| crystal | system | method | remark | energy of substitution [eV] |
|---|---|---|---|---|
| 211 MAX phase AlCV2 | Si(C) center, on 1 of 8 sublattice sites | LAK | doubtful: it includes the strain energy of another functional's geometry | 4.30 |